Calculated properties

GaN(0001) with 75% OH and 25% H₂O on the top-layer Ga sites, C atom (in C5HF6O2, which has no bond to the surface; bonded to O and 2 C; one of 2 alike) of reacted hexafluoroacetylacetone (enol) (split into C5HF6O2 (with no bond to the surface) and H (on O)), adsorbed at an areal density of 0.95/nm² | r²SCAN ΔSCF on r²SCAN+rVV10 geometries (remark: not checked against measurements; the slab has an unscreened polarization field; the surface is metastable, as it has a lower form; other products may be lower) | initial-state part of the C 1s shift (relative to C bonded to O and 2 C in gaseous Hhfac, a mean over 2 such atoms): -1.05 eV
(001)-oriented anatase TiO₂ after surface hydroxylation (4.7 × 10¹⁴ terminal OH groups/cm²), C atom (in CHO2; bonded to H and 2 O) of the adsorbed product of the step OH* + HCOOH → O2CH* + H2O, adsorbed at an areal density of 0.78/nm² | r²SCAN ΔSCF on r²SCAN+rVV10 geometries (remark: not checked against measurements; the real surface's full reconstruction is left out; the product may have lower forms) | initial-state contribution to the C 1s core-level shift relative to C bonded to H and 2 O in gaseous HCOOH: 1.23 eV
hydroxyl-covered hexagonal La₂O₃(0001) bearing 10.0 OH groups per square nanometer, C atom (in C3H9Si; bonded to 3 H and Si; one of 3 alike) of reacted SiMe3Cl (split into C3H9Si (on O) and Cl (on La)), adsorbed at an areal density of 0.83/nm² | r²SCAN ΔSCF on r²SCAN+rVV10 geometries (remark: not checked against measurements; one of several forms of this termination; the surface is metastable, as it has a lower form; other products may be lower) | initial-state contribution to the C 1s core-level binding-energy shift relative to C bonded to 3 H and Si in gaseous SiMe3Cl: -1.13 eV
adsorbate-free Co(0001), C atom (in C2H5Zn; bonded to 2 H, C and Zn) of the adsorbed product of the step ZnEt2 → ZnEt* + Et*, adsorbed at an areal density of 1.19/nm² | r²SCAN ΔSCF on r²SCAN+rVV10 geometries (remark: not checked against measurements; the product may have lower forms) | initial-state part of the C 1s shift (relative to C bonded to 2 H, C and Zn in gaseous ZnEt2, after adding the adsorbate-free surface's work function): 0.92 eV
bare TiN (100) substrate, C atom (bonded to 2 H and 2 C; one of 2 alike) of intact adsorbed BuNH2, adsorbed at an areal density of 0.86/nm² | r²SCAN ΔSCF on r²SCAN+rVV10 geometries (remark: not checked against measurements) | initial-state part of the C 1s shift (relative to C bonded to 2 H and 2 C in gaseous BuNH2, a mean over 2 such atoms, after adding the adsorbate-free surface's work function): 0.72 eV
hydroxyl-terminated beta-Ga₂O₃ (010) surface carrying 5.8 OH/nm² at terminal sites and 5.8 OH/nm² at bridging sites, C atom (bonded to H and 2 O) of intact adsorbed HCOOH, adsorbed at an areal density of 0.73/nm² | r²SCAN ΔSCF on r²SCAN+rVV10 geometries (remark: not checked against measurements; partly dissociated, with a bond stretched by over 18%; at best metastable, as a reacted form is lower) | initial-state contribution to the C 1s core-level shift relative to C bonded to H and 2 O in gaseous HCOOH: 0.59 eV
adsorbate-free Pt(111), C atom (bonded to 3 H and C) of intact adsorbed acetic acid, adsorbed at an areal density of 0.94/nm² | r²SCAN ΔSCF on r²SCAN+rVV10 geometries (remark: not checked against measurements) | initial-state part of the C 1s XPS chemical shift relative to carbon with 3 H and one C as bonded neighbors in AcOH vapor (work function of the surface before adsorption added): 1.37 eV
clean c-TaN(100) with a distorted structure, C atom (bonded to 2 H and 2 C; 3.0 Å above the adsorbate-free surface's top heavy atom) of intact adsorbed BuSH, adsorbed at an areal density of 0.65/nm² | r²SCAN ΔSCF on r²SCAN+rVV10 geometries (remark: not checked against measurements; the thin slab distorts; the surface is metastable, as it has a lower form; the slab is probably too thin, so it may be 0.4 eV off) | initial-state part of the C 1s shift (relative to C bonded to 2 H and 2 C in gaseous BuSH, 1.52 and 1.53 Å from its heavy neighbours, after adding the adsorbate-free surface's work function): 0.72 eV
adsorbate-free Al(111), C atom (bonded to 3 H and N; one of 6 alike) of intact adsorbed ZrCp(NMe2)3, adsorbed at an areal density of 0.91/nm² | r²SCAN ΔSCF on r²SCAN+rVV10 geometries (remark: not checked against measurements; partly dissociated, with a bond stretched by over 18%) | initial-state part of the C 1s shift (relative to C bonded to 3 H and N in gaseous ZrCp(NMe2)3, after adding the adsorbate-free surface's work function): 1.03 eV
Ru(0001)-(2×2) with 0.25 ML of O in hcp sites, C atom (in C6H14NSi; bonded to 3 H and C; one of 4 alike) of reacted SiH3(NiPr2) (split into C6H14NSi (on O and Ru) and 3 × H (on Ru)), adsorbed at an areal density of 0.99/nm² | r²SCAN ΔSCF on r²SCAN+rVV10 geometries (remark: not checked against measurements; other products may be lower) | initial-state part of the C 1s XPS chemical shift relative to carbon with 3 H and one C as bonded neighbors in SiH₃(NiPr₂) vapor (work function of the surface before adsorption added): 0.67 eV
hydroxylated α-Al2O3(0001), with 15.3 bridging OH per nm², C atom (in a molecule with no bond to the surface; bonded to O and 2 C; one of 2 alike) of intact adsorbed 2,2,6,6-tetramethyl-3,5-heptanedione (enol), coverage 0.73 per nm² | r²SCAN ΔSCF on r²SCAN+rVV10 geometries (remark: not checked against measurements) | initial-state part of the C 1s shift (relative to C bonded to O and 2 C in gaseous Hthd, a mean over 2 such atoms): 0.34 eV
β-Si3N4(0001) with 6.0 NH2 and 6.0 NH per nm², C atom (in C4H12NSi; bonded to N and 3 C) of the adsorbed product of the step N-H* + SiH2(NHtBu)2 → N-SiH2(NHtBu)* + tBuNH2, coverage 0.67 per nm² | r²SCAN ΔSCF on r²SCAN+rVV10 geometries (remark: not checked against measurements; the product may have lower forms) | initial-state part of the C 1s shift (relative to C bonded to N and 3 C in gaseous SiH2(NHtBu)2): -0.18 eV
α-cristobalite SiO2(101) with 4.9 single silanols per nm², C atom (in C3H9ClSbSeSi; bonded to 3 H and Si; one of 3 alike) of the adsorbed product of the step O-SbCl2* + Se(SiMe3)2 → O-SbCl(Se(SiMe3))* + SiMe3Cl (earlier: SbCl3 binds at O-H and loses Cl as HCl), coverage 0.61 per nm² | r²SCAN ΔSCF on r²SCAN+rVV10 geometries (remark: not checked against measurements; the product may have lower forms) | initial-state part of the C 1s shift (relative to C bonded to 3 H and Si in gaseous Se(SiMe3)2): 0.23 eV
bare Cu₂O (111) substrate, C atom (bonded to H, 2 C and Hf; one of 5 alike) of intact adsorbed HfCp(NMe2)3, adsorbed at an areal density of 0.81/nm² | r²SCAN ΔSCF on r²SCAN+rVV10 geometries (remark: not checked against measurements; another termination may be more stable; the surface is metastable, as it has a lower form; partly dissociated, with a bond stretched by over 18%) | initial-state part of the C 1s shift (relative to C bonded to H, 2 C and Hf in gaseous HfCp(NMe2)3): 1.41 eV
adsorbate-free Pd(111), C atom (in C2H5Al; bonded to 3 H and C) of reacted AlEt3 (split into C2H5Al (on Pd) and 2 × C2H5 (on Pd)), adsorbed at an areal density of 0.95/nm² | r²SCAN ΔSCF on r²SCAN+rVV10 geometries (remark: not checked against measurements; other products may be lower) | initial-state part of the C 1s shift (relative to C bonded to 3 H and C in gaseous AlEt3, after adding the adsorbate-free surface's work function): 1.12 eV